DFT results

* V_OH defect (one H inside an O vacancy) in a-In-Sn-Zn-O with In:Sn:Zn = 3:1:2, charge 0, H coordinated by Zn at 1.61 Å and In at 2.04 Å, nearest-neighbour O of H at 2.47 Å: r²SCAN (remark: a learned potential made the glass) net charge on H by Bader partitioning -0.41 e
* RhSi (Pnma), H_i center, most favorable position, H surrounded by 3 Rh and 3 Si atoms: r²SCAN QTAIM atomic charge q(H) -0.08 e, H Bader volume 2.8 Å³
* H interstitial in amorphous In-Zn-O (In:Zn = 1:2), charge 0, H coordinated by Zn at 1.68 Å and In at 2.39 Å, nearest-neighbour O of H at 2.44 Å: r²SCAN (remark: a learned potential made the glass) net charge on H by Bader partitioning -0.22 e
* V_O–H complex with a single H in low-density a-InGaZnO4 (density 4.75 g/cm³), defect charge 0, H bridging two Ga at 1.61 and 1.91 Å, H to nearest O 2.31 Å: r²SCAN (remark: a learned potential made the glass) net charge on H by Bader partitioning -0.46 e
* Rh (Fm-3m), brittle cleavage on a (111) plane containing an interstitial hydrogen layer, H in the uncleaved crystal, H areal density 4.0 nm⁻², i.e. 1 per 4 primitive 2D cells, uncharged cell, interlayer spacing 2.19 Å at the cut: r²SCAN QTAIM atomic charge q(H) -0.08 e, closest H-Rh contact 1.938 Å, out-of-plane expansion at the sheet 0.09 Å
* single H substituting for one O in amorphous Ga–Zn oxide of composition Ga:Zn = 2:1, charge 0, H coordinated by Ga at 1.58 Å and Zn at 1.92 Å, nearest-neighbour O of H at 2.53 Å: r²SCAN (remark: a learned potential made the glass) net charge on H by Bader partitioning -0.45 e
* H interstitial in amorphous In-Ga-Zn-O (In:Ga:Zn = 1:3:2), 0 charge state, H–In bond length 2.25 Å, shortest H···O distance 2.32 Å: r²SCAN (remark: a learned potential made the glass) net charge on H by Bader partitioning -0.05 e
* single H substituting for one O in amorphous In–Ga oxide of composition In:Ga = 1:1, 0 charge state, H–Ga bond length 1.60 Å, shortest H···O distance 2.67 Å: r²SCAN (remark: a learned potential made the glass) net charge on H by Bader partitioning -0.44 e
* single H substituting for one O in amorphous Ga–Zn oxide of composition Ga:Zn = 5:1, defect charge 0, H bridging two Ga at 1.55 and 2.18 Å, H to nearest O 2.46 Å: r²SCAN (remark: a learned potential made the glass) net charge on H by Bader partitioning -0.40 e
* Ru (P6_3/mmc), brittle cleavage on a (0001) plane containing an interstitial hydrogen layer, H in the uncleaved crystal, H areal density 31.58 nm⁻², i.e. 2 per 2D primitive cell, uncharged cell, interlayer spacing 2.13 Å at the cut: r²SCAN QTAIM atomic charge q(H) -0.19 e, closest H-Ru contact 1.957 Å, out-of-plane expansion at the sheet 0.38 Å
* H interstitial in amorphous Ga-Zn-O (Ga:Zn = 1:5), defect charge 0, H bridging two Zn at 1.67 and 1.78 Å, H to nearest O 2.46 Å: r²SCAN (remark: a learned potential made the glass) net charge on H by Bader partitioning -0.32 e
* Co (P63/mmc), cleavage through a sheet of interstitial H in the (0001) plane, 9.56 H per nm² or 1 per 2 primitive cells of the plane, neutral cell, cut between atomic planes 1.98 Å apart, with H on the relaxed surface after cleaving: GGA-PBEsol QTAIM atomic charge q(H) -0.25 e, closest H-Co contact 1.689 Å, H height above the topmost host atom 0.94 Å, local magnetic moment on H 0.02 μB
* added hydrogen atom in amorphous Ti60Ni40, in one cell, at the highest saddle of the easiest endless path, with nearby atoms Ni 1.59, Ti 1.87, Ti 1.97, Ti 1.97 Å away: r²SCAN (remark: a learned potential made the glass) atoms-in-molecules (AIM) net charge on the H atom -0.59 e, estimated partial volume per H atom 3.0 Å³, change in the cell's magnetic moment on adding H 0.12 μB, largest single-atom displacement in the host matrix (species: Ti) 0.13 Å
* W (Im-3m), H interstitial at the (112) coherent twin boundary: r²SCAN Q_Bader(H), lowest-energy fault site -0.49 e, nearest-neighbour distance of H at the lowest-energy site in the fault 1.958 Å, hydrogen Bader net charge away from the fault (bulk-like site) -0.59 e, d_NN(H) far from the fault 1.834 Å, relaxation volume far from the fault 2.7 Å³
* Mo2C (Pbcn), bound H–vacancy pair, with the vacancy on the C site,, nearest neighbors of H: 6 Mo: r²SCAN QTAIM atomic charge q(H) -0.51 e, H Bader volume 3.7 Å³
* single H substituting for one O in amorphous In–Zn oxide of composition In:Zn = 1:3, 0 charge state, H–Zn bond length 1.65 Å, shortest H···O distance 2.73 Å: r²SCAN (remark: a learned potential made the glass) net charge on H by Bader partitioning -0.44 e
* TiAlN2 (I41/amd), H trapped at a vacancy of N, H next to 3 Ti and 3 Al: r²SCAN QTAIM atomic charge q(H) -0.91 e, H Bader volume 7.6 Å³
* V2N (P-31m), H migration by the interstitial mechanism, at the highest saddle for diffusion in three dimensions, H next to 4 V and 3 N: r²SCAN QTAIM atomic charge q(H) -0.51 e, H Bader volume 3.6 Å³
* InN (P63mc), interstitial H at the I2 stacking fault on (0001), charge +1: r²SCAN Q_Bader(H), lowest-energy fault site 0.23 e, nearest-neighbour distance of H at the lowest-energy site in the fault 1.017 Å, hydrogen Bader net charge away from the fault (bulk-like site) 0.23 e, d_NN(H) far from the fault 1.017 Å
* single H substituting for one O in amorphous Ga–Zn oxide of composition Ga:Zn = 1:1, charge 0, H coordinated by Zn at 1.58 Å and Ga at 1.79 Å, nearest-neighbour O of H at 2.34 Å: r²SCAN (remark: a learned potential made the glass) net charge on H by Bader partitioning -0.44 e
* Mo3Al (Pm-3n), H_i diffusion, at the highest-energy saddle point for 3D diffusion, H coordinated by 1 Al and 3 Mo: r²SCAN QTAIM atomic charge q(H) -0.69 e, H Bader volume 4.4 Å³
* H interstitial in amorphous In-Ga-Zn-O (In:Ga:Zn = 3:1:2), defect charge 0, H lying 2.27 Å from the closest O and bound to Zn at 1.90 Å and to In at 2.08 and 2.44 Å: r²SCAN (remark: a learned potential made the glass) net charge on H by Bader partitioning -0.20 e
* IrAl (Pm-3m), bound H–vacancy pair, with the vacancy on the Ir site,, H coordinated by 1 Ir and 4 Al: r²SCAN (remark: the real crystal is probably full of vacancies, unlike this ideal one) QTAIM atomic charge q(H) -0.42 e, H Bader volume 5.2 Å³
* H interstitial in amorphous In-Ga-Zn-O (In:Ga:Zn = 1:3:6), 0 charge state, H–Zn bond length 1.79 Å, shortest H···O distance 2.39 Å: r²SCAN (remark: a learned potential made the glass) net charge on H by Bader partitioning -0.05 e
* OsAl (Pm-3m), H_i center, most favorable position, H surrounded by 2 Os and 2 Al atoms: r²SCAN QTAIM atomic charge q(H) -0.48 e, H Bader volume 3.5 Å³
* Ti2AlN (P6_3/mmc), H_i diffusion, H adjacent to 1 Al and 2 Ti at the highest saddle for diffusion parallel to the (001) plane: r²SCAN QTAIM atomic charge q(H) -0.96 e, H Bader volume 6.8 Å³
* added hydrogen atom in amorphous MoN, one structural model, energetically preferred site, distances to Mo: 1.84, 1.94, 2.24 Å: r²SCAN (remark: a learned potential made the glass) atoms-in-molecules (AIM) net charge on the H atom -0.40 e, estimated partial volume per H atom 1.0 Å³, largest single-atom displacement in the host matrix (species: Mo) 0.18 Å
* V_OH defect (one H inside an O vacancy) in a-In-Ga-Zn-O with In:Ga:Zn = 1:4:1, charge 0, H coordinated by Ga at 1.64 Å and In at 2.20 Å, nearest-neighbour O of H at 2.59 Å: r²SCAN (remark: a learned potential made the glass) net charge on H by Bader partitioning -0.46 e
* an O vacancy holding one H in amorphous In-Ga oxide (In:Ga = 1:5), charge 0, with H bonded to Ga at 1.66 Å, Ga at 1.71 Å, and 2.46 Å from the nearest O: r²SCAN (remark: a learned potential made the glass) net charge on H by Bader partitioning -0.47 e
* V_OH defect (one H inside an O vacancy) in a-In-Ga-Zn-O with In:Ga:Zn = 1:2:1, defect charge 0, H lying 2.27 Å from the closest O and bound to Zn at 1.80 Å and to In at 1.97 and 2.34 Å: r²SCAN (remark: a learned potential made the glass) net charge on H by Bader partitioning -0.45 e